- InGaZnO4 in P2/m, vacancy of Ga, Ga and Zn ordered in rows, charge 0, spin 1/2, about C1 symmetry, nucleus: In with 6 O at 2.12 to 2.34 Å, 2.34 Å from the atom with the most spin: HSE06 (remark: the state is in doubt; the isotropic part lacks core polarization) principal ¹¹⁵In hyperfine value (smallest in size) -21.6 MHz, principal ¹¹⁵In hyperfine value (middle in size) -47.3 MHz, principal ¹¹⁵In hyperfine value (largest in size) -48.5 MHz
- surface-bound C atom on a slab of Al3Sc(111) with Al and Sc in the top layer, C coverage 1.1 atoms/nm², lowest-energy site: r2SCAN+rVV10 on rescaled rev-vdW-DF2 geometries (remark: the same calculation in rev-vdW-DF2 missed its lab check on pure metals) adsorption energy (C taken from gaseous CH4 minus 2 H2, negative if exothermic) 1.94 eV
- amorphous SiO2 of ordinary density, built by bond switching, one CO molecule, at one cell's lowest site, centred 3.27 Å from the nearest atom of the undisturbed glass, closest contact C to O 3.09 Å: rev-vdW-DF2 on r2SCAN+rVV10 geometries (remark: not checked against measurements; the glass is a bond-switching model) solution energy (from the free gas, negative if bound) -0.31 eV
- monoclinic HfO2 in P21/c, complex of W on the Hf site and interstitial O (W_Hf–O_i), net charge 0 e: r2SCAN (remark: such values missed their lab check) initial-state O 1s binding-energy shift from the perfect crystal (one atom 3.5 Å from the defect's centre) 0.09 eV
- an O vacancy in amorphous Ga-Zn oxide (Ga:Zn = 1:5): HSE06 (relaxed in HSE06) (remark: a learned potential made the glass; not checked against measurements; the RPA puts such levels lower in energy) standard deviation over samples of the transition level (+2/0, between each charge's most stable site) 0.14 eV
- cubic Lu3TlC in Pm-3m, relaxed using the r2SCAN functional: HSE06 + Boltzmann transport with a constant mean free path (remark: the same calculation in r2SCAN missed its lab check; its Fermi surface is small, so slight doping could change this greatly) apparent carrier density from the size of the mean Hall coefficient at 295 K 0.0362 ×10²² cm⁻³, Hall mobility at 295 K per nm of mean free path 8.72 cm²/(V s)
- gas-phase ion-pair formation e⁻ + Te(vinyl)2 → Te(vinyl)⁻ + C2H3⁺ + e⁻: B2GP-PLYP-D3(BJ)//ωB97X-D3(BJ) (remark: not checked against measurements) thermochemical threshold energy at 0 K 9.30 eV
- aqueous [Si(C2H3O2)2(OH)4]²⁻, octahedral, singlet, ligand bound by 2 carboxyl O; ligand, in any protonation state: acetate: ωB97M-V/SMD//B3LYP-D4 with no outer waters intrinsic atomic orbital charge on Si 1.80 e, mean intrinsic atomic orbital charge per acetate ligand -0.68 e, mean intrinsic atomic orbital charge per hydroxide ligand -0.61 e, intrinsic atomic orbital charge on the most positive H 0.376 e
- otherwise H-covered Si(001)-2×1, with one P atom in the nearest like top site that isn't bonded to the site, reaction SiHCl3(g) → SiHCl2* + Cl* (dissociative adsorption) at the two atoms of one dimer (bare Si and bare Si), no H on P, 2.36 nm² cell: r2SCAN+rVV10 (remark: this method missed its lab check on barriers) activation barrier (from the adsorbed state) 0.18 eV, transition-state energy (relative to the separated reactants) -0.20 eV, reverse barrier 2.22 eV, overall barrier (largest rise from any state to a later one) 0.18 eV
- nitrogen-decorated oxygen vacancy close to the a-Al2O3/bixbyite-In2O3(001) interface, 5.2 Å from interface 1 on the amorphous Al2O3 side: HSE06 (remark: one site in one model) net spin moment (charge state +2) 1 μB, length of the N atom's shortest bond, to O (charge state +2) 1.382 Å, intrinsic atomic orbital (IAO) charge of the N atom (charge state +2) -0.29 e, largest Hirshfeld spin of one atom, on N (charge state +2) 0.72 μB
- substitutional Cu atom in the top layer of Ir(111): r2SCAN+rVV10 on rescaled rev-vdW-DF2 geometries (remark: the same calculation in rev-vdW-DF2 missed its lab check on pure metals) substitution energy (Cu taken from solid Cu, Ir returned to solid Ir) 0.07 eV, segregation energy (from the like site 4.4 Å deep, negative if this site is favored) -0.54 eV
- surface reaction Zn(C2H5)2(ads) + MoF5(ads) → Zn(C2H5)2F(ads) + MoF4(ads) on Mo(110): harmonic transition-state theory on RPBE//rev-vdW-DF2 (remark: a bond is so stretched that an adsorbate may be little more than its pieces; no saddle, as the path falls straight to the products) log10 of the backward rate constant in s⁻¹ (300 °C, per site at unit coverages) 8.1
- clean Si0.75Ge0.25(001)-2×1, band of the Si-H stretch of SiH3 bonded to Si (one mode per cell) at the reacting site after the step SiH4(g) → SiH3* + H* (at the two atoms of one dimer (bare Si and bare Si)), supercell cross-section 2.4 nm²: r2SCAN+rVV10 (remark: the product may have lower forms) mean length of the stretching bonds 1.485 Å, Cartesian force constant between the bond's two atoms (along the bond) 16.6 eV/Å²
- the reaction CH2OH* → HCHO* + H* on Si-terminated hexagonal MoSi2(10-11): optB88-vdW//rev-vdW-DF2 (remark: the same calculation in rev-vdW-DF2 missed its lab check; the surface itself rearranges) activation barrier from the adsorbed reactant 0.78 eV
- reaction of adsorbed RuO(OH) with adsorbed H to form adsorbed RuO and adsorbed H2O on the Al-terminated (100) facet of RuAl: harmonic transition-state theory on optB88-vdW//rev-vdW-DF2 (remark: the same calculation in rev-vdW-DF2 missed its lab check on barriers; a lower path, on which other bonds change too, may exist; a lower minimum than the products' lies just after the saddle; only an estimate, as no saddle converged) log10 of the backward rate constant in s⁻¹ (300 °C, per site at unit coverages) 12.9
- the gas-phase reaction RuO4 + SiH(OSiH3)3 → RuO2(OSi(OSiH3)3)(OH), second reactant: a molecular model of a hydride; surface modeled: silica: transition-state theory with Eckart tunneling on ωB97M-V//ωB97X-D3(BJ) (remark: not checked against measurements) log10 of the rate constant in cm³ molecule⁻¹ s⁻¹ (100 °C, high-pressure limit) -18.9, log10 of the rate constant in cm³ molecule⁻¹ s⁻¹ (200 °C, high-pressure limit) -17.9, log10 of the rate constant in cm³ molecule⁻¹ s⁻¹ (300 °C, high-pressure limit) -17.2, log10 of the rate constant in cm³ molecule⁻¹ s⁻¹ (400 °C, high-pressure limit) -16.7